Simulation summary

Task: estimate the TASK on r2SCAN geometries result for InSb:Ge (F-43m, N_Ge = 4.5×10²⁰ cm⁻³, 3.12% of In sites) (neutral dopants in a periodic supercell, lattice constants fixed at the undoped r2SCAN+rVV10 values, without SOC) (remark: the same calculation in HSE06 missed its lab check; the sampled k-points may miss some valleys).
Answer: optical band gap widening (undoped host, same electron concentration, jellium background) 1.075 eV, m*$_{e}$,opt of the undoped host at matched carrier density with jellium compensation 0.191 m0 and bare free-carrier plasmon energy of the impurity-free host with the same number of added electrons in jellium 1.80 eV